| Compound | Symmetry | Case | Theory | Average lattice thermal conductivity at 600 K from the Boltzmann transport equation (HSE06) [W/mK] | Lattice thermal conductivity along the least conductive direction at 600 K (BTE, HSE06) [W/mK] | Highest-to-lowest directional ratio of lattice thermal conductivity κl at 600 K obtained by solving the BTE with HSE06 | Mean frequency-normalised phonon linewidth at 600 K from HSE06 Boltzmann transport [%] | HSE06 BTE fraction of phonon thermal conductivity arising from intermode tunneling at 600 K [%] |
|---|---|---|---|---|---|---|---|---|
| Al2SiO5 | Pnnm, No. 58 | temperature: 600 | Boltzmann equation in the hybrid HSE06 | 5.33 | 3.66 | 1.87 | 4.70 | 24.11 |